First-principles data

r2SCAN gives a (10-10) slab of Sc3Pt2Ga3 (about 12 Å thick (on the ordered crystal's own axes), with Ir for the outermost Pt) a work function Φ of 3.45 eV.